We ran r²SCAN on cubic PdSn2 (space group #225) (+3% axial strain along [001] at fixed cross-section) and found that its mean distance to the closest neighbouring atom is 2.834 angstrom, its shortest Sn nearest-neighbour distance is 2.834 angstrom and its longest Sn–X distance (X = first-shell neighbor) is 2.834 angstrom.
When tetragonal Y2Hf2GeSi (space group #99) (at the lattice parameters of Y2Ti2GeSi) is calculated with r²SCAN, the mean distance to the closest neighbouring atom is 2.856 angstrom and the average nearest-neighbor distance at the 8-coordinate Hf site is 2.845 angstrom.
We ran r²SCAN on hexagonal MgAg2Zn3 (space group #191) (at the lattice parameters of MgPd2Zn3) and found that its mean distance to the closest neighbouring atom is 2.625 angstrom and its average nearest-neighbor distance at the 6-coordinate Ag site is 2.596 angstrom.
When trigonal Lu2N (space group #164) (at the lattice parameters of Y2N) is calculated with r²SCAN, the mean distance to the closest neighbouring atom is 2.415 angstrom and the average nearest-neighbor distance at the 3-coordinate Lu site is 2.415 angstrom.
When tetragonal HgZnSn2As4 (space group #82) (at the lattice parameters of HgZnSn2Sb4) is calculated with r²SCAN, the mean distance to the closest neighbouring atom is 2.745 angstrom and the average nearest-neighbor distance at the 4-coordinate As site is 2.784 angstrom.
When orthorhombic La2Br4ICl (space group #38) ([010]–[100] shear strain: +1.2%) is calculated with r²SCAN, the mean distance to the closest neighbouring atom is 3.029 angstrom, the shortest Cl nearest-neighbour distance is 2.823 angstrom and the longest Cl–X distance (X = first-shell neighbor) is 2.823 angstrom.
We ran r2SCAN+D3(BJ) on HRhSe2 (space group Pmn21) (on the lattice of HRhS2) and found that its mean distance to the closest neighbouring atom is 1.915 angstrom and its first-shell ⟨d⟩ at the Se site is 2.232 angstrom.
When hexagonal CaPtSi2 (space group #194) (at the lattice parameters of CaNiSi2) is calculated with r²SCAN, the mean distance to the closest neighbouring atom is 2.504 angstrom and the average nearest-neighbor distance at the 6-coordinate Pt site is 2.374 angstrom.
We ran r²SCAN on orthorhombic Cd2ZnSe3 (space group #36) (at the lattice parameters of Cd2ZnS3) and found that its mean distance to the closest neighbouring atom is 2.446 angstrom and its average nearest-neighbor distance at the 4-coordinate Se site is 2.479 angstrom.
When orthorhombic SrCdO2 (space group #62) (at the lattice parameters of SrZnO2) is calculated with r²SCAN, the mean distance to the closest neighbouring atom is 2.263 angstrom and the average nearest-neighbor distance at the 4-coordinate Cd site is 2.201 angstrom.
We ran r²SCAN on rhombohedral InAl2BP4 (space group #160) (at the lattice parameters of InAl2BAs4) and found that its mean distance to the closest neighbouring atom is 2.327 angstrom and its first-shell ⟨d⟩ at the P site is 2.408 angstrom.
We ran r²SCAN on Al2Se3 (space group Cc) (+2% biaxial strain in the (001) plane, other dimensions held) and found that its mean distance to the closest neighbouring atom is 2.369 angstrom, its shortest Al nearest-neighbour distance is 2.321 angstrom and its longest Al–X distance (X = first-shell neighbor) is 2.466 angstrom.
We ran r²SCAN on tetragonal CaAuCuSi2 (space group #119) (at the lattice parameters of CaNiCuSi2) and found that its mean distance to the closest neighbouring atom is 2.455 angstrom and its average nearest-neighbor distance at the 4-coordinate Au site is 2.395 angstrom.
We ran r2SCAN+D3(BJ) on rhombohedral Ti3S5Se (space group #146) (at the lattice parameters of Hf3S5Se) and found that its mean distance to the closest neighbouring atom is 2.480 angstrom and its average nearest-neighbor distance at the 6-coordinate Ti site is 2.496 angstrom.
We ran r²SCAN on NbNiCuAl (space group P63mc) (on the lattice of ZrNiCuAl) and found that its mean distance to the closest neighbouring atom is 2.538 angstrom and its average nearest-neighbor distance at the 14-coordinate Nb site is 2.888 angstrom.
When orthorhombic TiO2 (space group #31) (at the lattice parameters of HfO2) is calculated with GGA-PBEsol, the mean distance to the closest neighbouring atom is 1.911 angstrom and the average nearest-neighbor distance at the 7-coordinate Ti site is 2.175 angstrom.